{"compound": "B4 ZnO", "system": "S replacing O paired with S replacing O, charge +1, spin 1/2, about Cs symmetry, nucleus: O with 4 Zn at 1.93 to 1.99 Å, 3.36 Å from the atom with the most spin, mean of 4 alike", "method": "r2SCAN on HSE06 geometries", "remark": "this charge is never the stable one", "eQV_zz/h at the ¹⁷O nucleus [MHz]": -0.64, "net spin within the atom's Voronoi cell [electrons]": 0.014}
{"compound": "rutile GeO2", "space_group": "P42/mnm", "system": "Fe on Ge's site, net spin 4 μB at charge 0 and 5 μB at charge -1, in a metastable form at charge 0", "method": "hybrid DFT (HSE06)", "(-/0) acceptor level above the valence band [eV]": 1.02, "(-/0) acceptor level below the conduction band [eV]": 2.75}
{"compound": "amorphous HfO2 with 6.7 F per nm²", "system": "C atom (bonded to 3 H and Al; C-Al 1.94 Å) of intact adsorbed AlMe3, coverage 0.84 per nm²", "method": "r2SCAN+rVV10", "remark": "one small patch, and a learned potential made the glass; the surface is metastable, as it has a lower form", "shortest C–H bond length [angstrom]": 1.09, "longest C–H bond [angstrom]": 1.10, "vertical distance above the highest heavy atom of the adsorbate-free surface [angstrom]": -0.3}
{"compound": "α-cristobalite SiO2(101) at a single-silanol coverage of 4.9 groups/nm²", "system": "etch step (*NH)SiF2(CH3) + HF(g) → *NH2 + SiF3(CH3)(g) (HF breaking the last Si-N back bond), 1.63 nm² cell", "method": "transition-state theory on HSE06-D3(BJ)//r2SCAN+rVV10 with a CCSD(T) cluster correction", "remark": "r2SCAN+rVV10 missed its lab check on barriers", "log10 reaction rate (s⁻¹ per free site, from gas, 1 Torr, 25 °C)": -2.5, "log10 reaction rate (s⁻¹ per free site, from gas, 1 Torr, 250 °C)": -0.6, "log10 reaction rate (s⁻¹ per free site, from gas, 1 Torr, 600 °C)": 0.4, "log₁₀ of the surface reaction rate constant k (s⁻¹) from the adsorbed state at 25 °C": 1.5, "log₁₀ of the surface reaction rate constant k (s⁻¹) from the adsorbed state at 250 °C": 6.0, "log₁₀ of the surface reaction rate constant k (s⁻¹) from the adsorbed state at 600 °C": 8.4}
{"compound": "vitreous In2O3", "system": "reaction In-O + H2 → In-H + H-O of one molecule with one In-O bond, at one 2.05 Å bond picked for a low product, with the attacked In bonded to 5 O, and the leaving O to 3 In at angles of 100° and 141° to the bond", "method": "r2SCAN+rVV10", "remark": "barely checked against measurements; a learned potential made the glass; probably about 0.2 eV too low, to judge by coupled cluster on molecules; the search is unsure in glasses with a metal; reducing the cations instead may be far more favourable; the attacked bond doesn't fully break", "saddle-point energy (isolated molecule + pristine glass taken as zero) [eV]": 0.96, "ΔE‡ relative to the molecule's lowest minimum beside the bond [eV]": 0.22}
{"compound": "O vacancy next to 2 substitutional N on 2 neighboring O sites, near the interface of amorphous HfO2 on amorphous In2O3", "system": "0.6 Å into the amorphous In2O3 from interface 1", "method": "TASK", "remark": "one site in one model; the glass itself may hold the carrier; the defect moves or rebonds away from this site; includes a wider rearrangement of the stack; an unsure charge correction; the same calculation in HSE06 missed its lab check", "ε(+6/+3) − E_VBM, a-In2O3 [eV]": 0.89}
{"compound": "ZnF2(101) slab", "system": "reaction ZnCl* + F* + SiCl4(g) → ZnCl2* + SiFCl3(g) at a top Zn atom (originally bonded to 5 F), 1.32 nm² cell", "method": "HSE06-D3(BJ)//r2SCAN+rVV10", "remark": "not checked against measurements; a state may be metastable", "reaction energy ΔE for taking up the ligand [eV]": -0.82}
{"compound": "rupture of the Sn–N bond of SnF3-NHSn(OH)3 (a molecular model of the oxidised surface of tin nitride) by the HF2⁻ anion in water", "system": "3 further explicit waters, etchant at 1 mol/L, a path on which the metal first binds the new group", "method": "ωB97M-V/C-PCM//B3LYP-D4", "remark": "this method missed its lab check; the change with temperature is unreliable; the metal has fewer neighbors than in many solids, so may react far more easily than its film; the metal may hold too few waters; ωB97M-V's barriers on metals are below measured ones; forms with a further bridge, which can be much lower, were left out", "log10 of the per-bond transition state theory rate in s⁻¹ at 80 °C in 1 M etchant": -2.8}
{"compound": "the reaction N2H4* + F* → NH2NH* + HF* on Mo(321) precovered with 10.8 F per nm²", "system": "1.11 nm² cell", "method": "rev-vdW-DF2", "remark": "this method missed its lab check on clean surfaces' barriers; it binds differently on the clean surface", "coverage-induced shift of the transition-state energy from its clean-surface value, both relative to the gas phase [eV]": 1.32}
{"compound": "GaF3(01-12) slab with one more GaF3 unit", "system": "reaction Ga* + 3 F* + 3 HNMe2(g) → Ga(NMe2)3(g) + 3 HF(g) at the added Ga atom (originally bonded to 6 F), 2.01 nm² cell", "method": "RPBE//r2SCAN+rVV10", "remark": "r2SCAN+rVV10 missed its lab check on which materials etch", "overall reaction energy per removed atom [eV]": 2.84}
{"compound": "amorphous In-Zn-O with In:Zn = 5:1", "system": "In atom (bonded to 6 O at 2.09 to 2.38 Å), defect-free, quenched sample 6", "method": "DFT (r2SCAN)", "remark": "such values missed their lab check, which had only other elements; a learned potential made the glass", "indium-115 quadrupolar coupling C_Q [MHz]": 291, "EFG tensor asymmetry": 0.69}
{"compound": "BN", "space_group": "F-43m, No. 216", "system": "C replacing B paired with Si replacing B, charge 0, atom: Si with 4 N at 1.69 to 1.77 Å and 1 C at 1.87 Å, part of the defect", "method": "PBEsol ΔSCF on r2SCAN geometries", "remark": "such values missed their lab check; the frozen core may make Si's shifts 10 to 20% too large", "Si 2p core-level binding energy shift relative to substitutional Si on the B site in charge state +1 [eV]": -1.43}
{"compound": "gaseous Mo(O)Et", "system": "name: ethyloxomolybdenum", "method": "binary-encounter-Bethe (BEB) theory on G0W0 levels//ωB97X-D3(BJ)", "remark": "not checked against measurements", "total electron-impact ionization cross section at 50 eV [Å²]": 12.9, "total electron-impact ionization cross section at 70 eV [Å²]": 13.5, "total electron-impact ionization cross section at 100 eV [Å²]": 13.2, "total electron-impact ionization cross section at 200 eV [Å²]": 10.5, "total electron-impact ionization cross section at 500 eV [Å²]": 6.24, "total electron-impact ionization cross section at 1000 eV [Å²]": 3.79}
{"compound": "gaseous In(iPr)2", "system": "name: diisopropylindium", "method": "CCSD(T)//ωB97X-D3(BJ)", "remark": "not checked against measurements", "vertical ionisation energy (VIE) [eV]": 6.34, "IE_ad [eV]": 5.58, "EA_vert [eV]": 0.97, "AEA [eV]": 1.43, "vertical electron detachment energy of the anion [eV]": 1.64}
{"compound": "cubic diamond (C)", "system": "As-vacancy complex, net spin 2 μB at charge +1 and 1 μB at charge 0", "method": "DFT (r2SCAN)", "remark": "this method missed its lab check", "(0/+) donor level above the valence band [eV]": 0.23, "(0/+) donor level below the conduction band [eV]": 4.13}
{"compound": "amorphous In-Zn oxide (In:Zn = 1:1)", "system": "O atom (bonded to 1 In and 2 Zn; 2.55 Å from the defect) at an O vacancy with one H 3.6 Å away (charge -1; as H on metal; the missing O was bonded to 1 In and 3 Zn; the metals nearest to the vacant site are In at 2.0 Å, Zn at 2.1 Å, In at 2.4 Å, In at 2.6 Å and Zn at 3.1 Å)", "method": "DFT (r2SCAN)", "remark": "not checked against measurements; a learned potential made the glass; it may ionize in a larger cell; metals trap two of the electrons, and in HSE06 such forms are almost never as stable as charge +1; without the cell's charged background, about 0.2 eV higher per unit of positive charge; with the core hole its sign may differ", "ΔE_B(O 1s, initial state) with respect to the pristine-film O average [eV]": -0.30, "O 1s BE shift (initial state only, same atom, defective minus pristine) [eV]": 0.20}
{"compound": "clean Ir(111) single-crystal surface", "system": "ordered monolayer of the phosphonic acid C11H23O3P (R-PO(OH)2 → RPO3H* + ½ H2, R = undec-10-enyl), 4.49 molecules per nm², 2 per cell", "method": "optB88-vdW on rev-vdW-DF2 geometries", "remark": "not checked against measurements; a thicker slab probably binds a little more strongly", "reaction energy per molecule relative to the uncoated surface and gas-phase molecules (negative = favorable) [eV]": -2.50}
{"compound": "Zn7MgSe8", "space_group": "F-43m, No. 216", "system": "Mn in an interstitial position, an ordered alloy", "method": "r2SCAN with HSE06 band edges", "remark": "a lower state may be missing; such peaks were too low in GaN", "peak photon energy emitted if hole capture by the +1 charge state is radiative [eV]": 0.97}
{"compound": "reaction Ni(CH2CHCH2)2* → Ni(CH2CHCH2)* + CH2CHCH2* on Ni-terminated δ-Ni2Si(100) (axes b < a < c) precovered with 4.8 I per nm²", "system": "1.05 nm² cell", "method": "rev-vdW-DF2", "remark": "this method missed its lab check on clean surfaces' barriers; close to its periodic image, so may depend on the cell's size; the layer rearranges into a higher form than its reference, and a lower one may exist", "E_a from the adsorbed reactant [eV]": 0.37}
{"compound": "N on Si's site near the interface of pseudomorphic Si0.75Ge0.25 on Si(001)", "system": "7.9 Å into the Si0.75Ge0.25 from interface 1", "method": "DFT (r2SCAN)", "remark": "one site in one model; shallow levels aren't counted", "equilibrium charge state with E_F = E_VBM of Si0.75Ge0.25 [e]": 0.00, "most stable defect charge when the Fermi energy is at the bottom of the Si0.75Ge0.25 conduction band [e]": -1}
{"compound": "beta-Ga2O3", "system": "Fe replacing Ga paired with Sn replacing Ga, charge +1, spin 5/2, on the Ga site with 6 O at a mean 2.00 Å and the Ga site with 6 O at a mean 2.00 Å, about C1 symmetry", "method": "DD-PBE0 on HSE06 geometries", "integrated spin density summed over all Fe sites [electrons]": 4.32, "integrated spin density summed over all Ga sites [electrons]": 0.03, "integrated spin density summed over all O sites [electrons]": 0.65, "integrated spin density summed over all Sn sites [electrons]": 0.00}
{"compound": "Rh(CH2CHCH2)(CO)2* + O* -> Rh(CH2CHCH)(CO)2* + OH* on Rh (111)", "method": "harmonic transition-state theory on r2SCAN+rVV10//rev-vdW-DF2", "remark": "the same calculation in rev-vdW-DF2 missed its lab check on barriers; a ligand is bound by another atom than usual; the slab's lower magnetic state isn't used", "300 °C reverse rate constant per site at unit coverages, log10(k/s⁻¹)": 1.1}
{"compound": "product complex of the gas-phase silylation Ni(Me-amd)2 + Si2H6 → Ni(Me-amd)(SiH3) + SiH3N(C(CH3)(NCH3))(CH3)", "system": "singlet; Me-amd: N,N'-dimethylacetamidinate", "method": "PW6B95-D3(BJ)//ωB97X-D3(BJ)", "remark": "not checked against measurements", "ΔH(298 K) relative to separated reactants [kJ mol⁻¹]": -71.3}
{"compound": "bare GaAs(110) surface", "system": "C atom (bonded to H and 2 C, and to Ga of the surface) of intact adsorbed Pt(MeCp)Me3, coverage 0.74 per nm²", "method": "r2SCAN ΔSCF on r2SCAN+rVV10 geometries", "remark": "not checked against measurements; partly dissociated, with a bond stretched by over 18%", "core-level C 1s binding-energy shift (relative to C bonded to H, 2 C and Pt in gaseous Pt(MeCp)Me3, 1.41, 1.43 and 2.33 Å from its heavy neighbours) [eV]": -1.25, "initial-state part of the C 1s shift (relative to C bonded to H, 2 C and Pt in gaseous Pt(MeCp)Me3, 1.41, 1.43 and 2.33 Å from its heavy neighbours) [eV]": 0.33, "final-state (screening) part of the C 1s shift (relative to C bonded to H, 2 C and Pt in gaseous Pt(MeCp)Me3, 1.41, 1.43 and 2.33 Å from its heavy neighbours) [eV]": -1.58}
{"compound": "amorphous In-Ga-O with In:Ga = 1:5", "system": "O atom (neighbours Ga at 1.78 Å (which has 4 O), Ga at 1.79 Å (4 O); 3.26 Å from the defect) at an O vacancy (charge 0; the missing O was bonded to 1 In and 2 Ga; nearest metals Ga at 1.4 Å, In at 2.0 Å, Ga at 2.7 Å, Ga at 2.9 Å and Ga at 3.3 Å)", "method": "r2SCAN ΔSCF", "remark": "not checked against measurements; a learned potential made the glass", "ΔBE(O 1s) relative to the O mean in the defect-free film [eV]": -0.98}
{"compound": "hydrolysis of B-N in B(NH2)(OH)-NHB(NH2)2 (boron nitride cluster model) by H2O, H3PO4-assisted, in aqueous solution", "system": "3 further explicit waters, etchant at 1 mol/L, associative path", "method": "ωB97M-V/SMD//B3LYP-D4", "remark": "this method missed its lab check", "reactant-complex free energy at 25 °C, referenced to the free reactants [kJ mol⁻¹]": 7.1, "G(first intermediate, adduct) − G(separated reactants) at 25 °C [kJ mol⁻¹]": 0.7, "Gibbs free energy change from the separated reactants to the second intermediate, an adduct, at 25 °C [kJ mol⁻¹]": -16.7, "relative Gibbs energy of the third transition state (hydrogen transfer, 25 °C, separated reactants = 0) [kJ mol⁻¹]": 1.7, "G(INT3, adduct) − G(separated reactants) at 25 °C [kJ mol⁻¹]": -35.2, "G_rel of the 4th TS (B–N bond-breaking step, 25 °C, separated reactants as reference) [kJ mol⁻¹]": 0.3}
{"compound": "Cl_O in amorphous In-Ga-Zn-O (In:Ga:Zn = 3:2:1)", "system": "at an O site originally bonded to Ga at 1.88 Å, Ga at 1.89 Å, In at 2.25 Å, In at 2.29 Å", "method": "hybrid DFT (HSE06)", "remark": "a learned potential made the glass; not checked against measurements; one site in one model; includes a lasting rearrangement of the glass", "energy change on filling the oxygen vacancy from ½Cl2 (charge 0 before and +1 after, Fermi level at the conduction band edge, negative if favourable) [eV]": -1.64, "energy change on filling the oxygen vacancy from ½Cl2 (charge +2 before and +1 after, Fermi level at the conduction band edge, negative if favourable) [eV]": -2.05}
{"compound": "dissociation of adsorbed WOI3 into adsorbed WI3 and O on W(110)", "method": "harmonic transition-state theory on r2SCAN+rVV10//rev-vdW-DF2", "remark": "the same calculation in rev-vdW-DF2 missed its lab check on barriers; further bonds break past the saddle", "log10 k_fwd (s⁻¹) at 200 °C": 11.3, "log10 k_fwd (s⁻¹) at 300 °C": 11.6, "log10 k_fwd (s⁻¹) at 400 °C": 11.7}
{"compound": "zinc blende GaP", "system": "Nb replacing Ga, charge +1, spin 1/2, about D2d symmetry, nucleus: Ga with 4 P at 2.36 Å, 7.72 Å from the atom with the most spin, mean of 8 alike", "method": "hybrid DFT (HSE06)", "remark": "the isotropic part lacks core polarization", "⁶⁹Ga principal hyperfine coupling constant (smallest in magnitude) [MHz]": 2.88, "middle principal value of A(⁶⁹Ga) by magnitude [MHz]": 2.91, "largest-magnitude principal value of the ⁶⁹Ga hyperfine tensor [MHz]": 3.51}
{"compound": "2H-AlN", "system": "Li replacing Al paired with a N-site vacancy, charge +2, spin 1/2, about Cs symmetry", "method": "hybrid DFT (HSE06)", "integrated spin density summed over all Al sites [electrons]": 0.00, "integrated spin density summed over all Li sites [electrons]": 0.03, "integrated spin density summed over all N sites [electrons]": 0.97}
{"compound": "chlorine-passivated α-Al2O3(0001), 5.1 terminal Cl + 5.1 bridging OH per nm²", "system": "surface Al atom (bonded to 3 O, and to N of the adsorbate; 2.1 Å below the adsorbate-free surface's top heavy atom; one of 2 alike) beside the adsorbed product of the step O-H* + Hf(NEtMe)4 → O-Hf(NEtMe)3* + HNEtMe, coverage 0.73 per nm²", "method": "HSE06 ΔSCF on r2SCAN+rVV10 geometries", "remark": "its lab check passed, but had no case like this; the product may have lower forms", "ΔBE(Al 2p3/2) vs. the substrate peak [eV]": -0.70}
{"compound": "In-Ga-Zn oxide (amorphous, 1:4:1 metal atomic ratio)", "system": "O atom (bonded to 1 In and 3 Ga; 3.22 Å from the defect) at interstitial H (charge -1; as a hydroxyl; nearest metals Ga at 2.5 Å, Ga at 2.5 Å, Ga at 2.7 Å, Ga at 2.9 Å and Zn at 2.9 Å)", "method": "HSE06 on r2SCAN geometries", "remark": "such values missed their lab check; a learned potential made the glass; metals trap two of the electrons, and in HSE06 such forms are almost never as stable as charge +1; includes a lasting rearrangement of the glass", "C_Q(¹⁷O) [MHz]": 3.53}